Calculated properties

Calculations on PdCo₇ [Fmmm, No. 69] with PET-OMat-S (machine-learned potential) yield a lowest optical phonon at the zone centre (negative if imaginary) of 113.6 cm⁻¹.